Task: estimate the ωB97M-V//ωB97X-D3(BJ) result for gaseous Se(NH2) (name: amidoselenium) (remark: spin-contaminated).
Answer: E(cation, optimized) − E(cation, neutral geometry) -0.13 eV

Q: What does r2SCAN on HSE06 geometries give for a vacant Hf site in baddeleyite-type hafnium oxide (charge -3, spin 1/2, about C1 symmetry, nucleus: Hf with 7 O at 2.06 to 2.22 Å, 3.17 Å from the atom with the most spin) (remark: this charge is never the stable one; the isotropic part lacks core polarization)?
A: The ¹⁷⁷Hf Fermi contact hyperfine interaction is -3.97 MHz and the ¹⁷⁷Hf anisotropic hyperfine parameter b (A∥ = a + 2b) is -0.17 MHz.

Task: estimate the ωB97M-V//ωB97X-D3(BJ) result for the gas-phase dissociation SiMe3(NEtMe) → SiMe2(NEtMe) + CH3 (remark: not checked against measurements).
Answer: BDE at 0 K 3.94 eV

Q: What does PBE0-D3(BJ) give for the gas-phase reaction [ZnCl(OiPr)]2 → 2 ZnCl(OiPr) (remark: not checked against measurements)?
A: The heat of dissociation at 298 K is 184.8 kJ mol⁻¹ and the reaction entropy ΔS$_{r}$ (298 K, 1 bar) is 177 J/(mol K).

Task: estimate the HSE06 on r2SCAN geometries result for a Zn atom (bonded to 4 O; 3.74 Å from the defect) at an O vacancy (charge +2; the missing O was bonded to 1 In and 2 Zn; nearest metals Zn at 1.9 Å, Zn at 2.3 Å, In at 2.4 Å, Zn at 3.3 Å and In at 3.3 Å) in melt-quenched amorphous InGaZnO$_{4}$ (quench rate 270 K/ps) (remark: such values missed their lab check; a learned potential made the glass).
Answer: zinc-67 quadrupolar coupling C_Q -22.1 MHz

Q: What does r2SCAN+rVV10//rev-vdW-DF2 give for the reaction Ti(CH3)2(Cp)* → Ti(CH3)(Cp)* + CH3* on N/Ti-terminated TiN(100) (remark: this method puts whole depositions too far uphill)?
A: The reaction energy for separately adsorbed reactants and products is 0.56 eV.

Task: estimate the optB88-vdW//r2SCAN+rVV10 result for the reaction SiMe2(tBu)(NMe2) → SiMe2(tBu)* + NMe2* (SiMe2(tBu)(NMe2) = (tert-butyl)(dimethylamino)dimethylsilane) on amorphous Al$_{2}$O$_{3}$ with 7.2 OH per 100 Å² of surface (A = 1.11 nm² per cell) (remark: r2SCAN+rVV10 missed its lab check on barriers; a lower path may exist; one patch of a glass that a learned potential made; other bonds change too; the slab has a lower form).
Answer: reaction barrier from the adsorbed state 2.06 eV and transition-state energy relative to the separated reactants 0.81 eV

Q: What does RPBE give for the Y adatom on YSi(010) (CrB prototype, Y-terminated) (bulk-truncated surface, most stable termination) (remark: not checked against measurements; uses lower magnetic states in which it wasn't relaxed; this ideal face wouldn't be stable in equilibrium)?
A: The effective formation energy with chemical potentials set by the stoichiometric bulk crystal at 300 °C is 2.33 eV.